DFT results

## GeMgPdPt (space group F-43m), neutral V_Ge defect, 32-atom cell
v2-sregTM results
density of states within about 0.4 eV of the Fermi level: 0.453 states/eV per atom

## Cu3Au-type Ni3Sn, Zn_Sn defect, 1 in 8
hybrid DFT (HSE06) results
density of states within about 0.4 eV of the Fermi level: 0.620 states/eV per atom

## AuPd5Sr8 (space group I-4), Ca_Sr defect (next to 1 Au and 2 Pd), 1 in 16
DFT (r2SCAN) results
substitution energy: -0.04 eV

## CHf2N2Zr (space group C2/m)
DFT (PBEsol) results
density of states within about 0.4 eV of the Fermi level: 0.255 states/eV per atom

## VTaMo2O10 (space group P4mm), W substituting for Mo, 1 in 4
WC results
density of states within about 0.4 eV of the Fermi level: 0.249 states/eV per atom
spin polarisation near the Fermi level: -4.55 %
net spin moment of the cell: 1.693 μB
largest spin moment on one atom: 0.739 μB

## GaSe2TeY4 (space group P2/m), Al_Ga defect, 1 in 4
DFT (r2SCAN) results
substitution energy: 1.01 eV

## Hf2N2Ti (space group C2/m)
DFT (PBEsol) results
volume: 12.8 Å³/atom

## MoSeTe (space group Pnnm), isolated sheet, 1 layer
DFT (LDA) results
calculated band gap: 1.37 eV

## In3Ga2P4Sb (space group Cm)
MACE-MPA-0 (machine-learned potential) results
shear modulus (Hill average): 30.22 GPa
Young's modulus (Hill average): 78.46 GPa
Poisson's ratio (Hill average): 0.298
Vickers hardness (empirical estimate): 4.564 GPa
longitudinal speed of sound in a polycrystal: 4.741 km/s
transverse speed of sound in a polycrystal: 2.543 km/s

## CCuNb2S2 (space group P3m1), neutral S_i defect, 24-atom cell
DFT (r2SCAN) results
largest shift of a host atom: 0.555 Å

## SrCa3Mg (space group Pm-3m), Y substituting for Sr, 1 in 6
vdW-DF results
substitution energy: 0.42 eV

## Mg7NiO8 (space group P4/mmm), neutral V_O defect (site 3 of 4), 32-atom cell
vdW-DF-cx results
remark: doubtful: the moment doesn't fit the electron count, so bands are partly filled on this k-mesh
net spin moment of the cell: 3.228 μB
largest spin moment on one atom: 1.315 μB

## (010)-oriented Al2MgPdPt2Zr3 surface (space group Amm2), 12.4 Å film
BEEF-vdW results
calculated band gap: 0.00 eV

## CaLaPd4Ge2 (space group P-6m2), (11-20) surface, 6.5 Å film
DFT (PBEsol) results
calculated band gap: 0.00 eV

## (010)-oriented CdHg4S6Zn surface (space group Cm), 12.2 Å film
DFT (r2SCAN) results
electron affinity: 4.92 eV

## Hg7Se2Te5 (space group Cm), Sb_Se defect (site 1 of 2), 1 in 6
DFT (r2SCAN) results
remark: doubtful
lattice constant c: 26.27 Å

## ordered NbS0.5Se1.5 (space group P-6m2), Sb_Nb defect (site 1 of 3), 1 in 12
GFN1-xTB (tight binding) results
remark: doubtful: it relaxed to a cell whose proportions differ from the given one's by over 8%
density of states within about 0.4 eV of the Fermi level: 1.013 states/eV per atom

## Cr4IrMo (space group F-43m), neutral V_Mo defect, 24-atom cell
SCAN results
density of states within about 0.4 eV of the Fermi level: 0.961 states/eV per atom

## (11-20)-oriented ordered AlAs0.5Sb0.5 surface (space group P3m1), 6.3 Å film
PET-OMat-S+D3(BJ) (machine-learned potential) results
surface energy: 0.74 J/m2

## PtRuScSn (space group I-4m2)
TPSS results
density of states within about 0.4 eV of the Fermi level: 0.291 states/eV per atom

## (110)-oriented NiRuScZn surface (space group F-43m), 6.4 Å film
DFT (r2SCAN) results
work function: 4.21 eV

## hexagonal-diamond Ge (space group P63/mmc), H substituting for Ge, 1 in 48
DFT (r2SCAN) results
lattice constant a: 3.960 Å
lattice constant c: 6.633 Å
mean distance from the doped site to its 4 nearest neighbours: 2.457 Å
change in volume per atom: -1.164 %

## BaGa3InMg (space group P3m1)
MACE-MPA-0 (machine-learned potential) results
formation energy: -0.32 eV/atom

## Ag7Ga2Mg3 (space group I4/mmm), neutral V_Ga defect, 24-atom cell, from the pure elements
BLYP results
remark: doubtful: it includes the strain energy of another functional's geometry
formation energy: 0.27 eV

## (100)-oriented perovskite-type cadmium metagermanate surface, 10.6 Å film
DFT (PBEsol) results
ionization energy: 6.15 eV

## Al12Mn (space group Im-3), Sn_Al defect, 1 in 24
r2SCAN+rVV10 results
substitution energy: 0.81 eV

## (11-20)-oriented AlCu3Ni surface (space group R3m), 9.1 Å film
MS1 results
net magnetic moment: 0.13 μB/atom

## Br2Cl4K2Ru (space group I4/mmm)
DFT (r2SCAN) results
lattice constant a: 7.000 Å
lattice constant c: 10.12 Å
density: 3.220 g/cm³
mean distance to the nearest neighbour: 2.627 Å
shortest distance between two atoms: 2.331 Å

## As2Cs2In2S, (110)-oriented slab, about 12 Å thick (on the ordered crystal's own axes)
SCAN+rVV10 results
ionization energy: 3.56 eV

## (001)-oriented Ag2Pd surface (space group I4/mmm), 17.8 Å film
DFT (PBEsol) results
surface energy: 1.17 J/m2

## (100)-oriented LaMg5Y2 surface (space group I4/mmm), 7.9 Å film
PET-OMAD-S (machine-learned potential) results
surface energy: 0.79 J/m2

## Al4CoCuTi2 (space group R-3m), neutral V_Al defect (8-fold site), 32-atom cell
DFT (r2SCAN) results
density of states within about 0.4 eV of the Fermi level: 0.544 states/eV per atom
spin polarisation near the Fermi level: 30.27 %
net spin moment of the cell: 7.639 μB
largest spin moment on one atom: 1.161 μB